{"compound": "(110) Ta2NbC3 surface", "space_group": "I4/mmm", "system": "6.7-Å-thick slab", "method": "PET-OMat-S (machine-learned potential)", "surface energy [J/m2]": 1.2}
{"compound": "Li6AgZn", "space_group": "R-3m", "system": "neutral Li interstitial, calculated in a cell of 32 atoms", "method": "GGA-PBEsol", "largest shift of a host atom [Å]": 1.426}
{"compound": "Ga2O3", "system": "(0001) slab, ~9 Å thick, outermost Ga replaced by Sc", "method": "GGA-PBE", "electron affinity [eV]": 1.4}
{"compound": "Zn2GeO4", "space_group": "I-42d", "system": "neutral Ge-site vacancy, relative to the pure elements, supercell of 28 atoms", "method": "GGA-PBE", "remark": "doubtful: it includes the strain energy of another functional's geometry", "defect formation energy [eV]": 10.4}
{"compound": "(11-20) WC-type MoP surface", "system": "8.0-Å-thick slab", "method": "GGA-PBEsol", "surface energy [J/m2]": 2.7}
{"compound": "ScInGa2O6", "space_group": "R3", "method": "GGA-PBEsol", "mean electron mass [m_e]": 0.29}
{"compound": "Mg4ZnCd2O7", "space_group": "Cm", "method": "r²SCAN", "energy of formation [eV/atom]": -2.2}
{"compound": "(100) B3NP2 surface", "space_group": "Imm2", "system": "4.5-Å-thick slab", "method": "vdW-DF-cx", "remark": "doubtful: it includes the strain energy of another functional's geometry", "surface energy [J/m2]": 1.9}
{"compound": "(010) In3PAsSb surface", "space_group": "Cm", "system": "4.4-Å-thick slab", "method": "r²SCAN", "theoretical band gap [eV]": 1.8}
{"compound": "ordered In0.5GaAl0.5O3", "space_group": "Cm", "system": "neutral Al antisite on the Ga site (4-fold site), relative to the pure elements, supercell of 30 atoms", "method": "LDA", "remark": "doubtful: it includes the strain energy of another functional's geometry", "defect formation energy [eV]": -2.5}
{"compound": "CoNiSi4", "space_group": "P4/mmm", "system": "neutral Si-on-Ni antisite, 24-atom cell", "method": "r²SCAN", "density of states within about 0.4 eV of the Fermi level [states/eV per atom]": 0.219}
{"compound": "LiIn", "space_group": "Pm-3m", "system": "neutral Li antisite on the In site, calculated in a cell of 32 atoms", "method": "GGA-PBE", "density of states within about 0.4 eV of the Fermi level [states/eV per atom]": 0.330}
{"compound": "(10-10) MgTe surface", "space_group": "P63mc", "system": "12.0-Å-thick slab", "method": "SevenNet-l3i5 (machine-learned potential)", "surface energy [J/m2]": 0.3}
{"compound": "(100) SiO2 surface", "space_group": "Pna21", "system": "10.2-Å-thick slab", "method": "GGA-PBEsol", "electron affinity [eV]": 4.5, "observed": "SiO2 (amorphous): electron affinity 0.9 eV (298 K)"}
{"compound": "In4Ga2PAs5", "space_group": "P3m1", "system": "Sn substitutional on As (site 2 of 5), 1 in every 15 substituted", "method": "GGA-PBE", "remark": "doubtful", "net spin moment of the cell [μB]": 0.005, "largest spin moment on one atom [μB]": 0.001}
{"compound": "CdZnSSe", "space_group": "R3m", "system": "(11-20) surface, 8.0 Å film", "method": "PBE+D3(BJ)", "remark": "doubtful: it includes the strain energy of another functional's geometry", "surface energy [J/m2]": 0.5}